According to the study of adsorption in HSE06 (starting from r2SCAN's structures), the (010) facet of MoAlB MAB phase has a ΔE_H* (HSE06) of -0.75 eV.